Simulation summary

Task: estimate the r2SCAN+SOC result for Ca3 S1 Si1 (P3m1).
Answer: energy of formation -0.95 eV/atom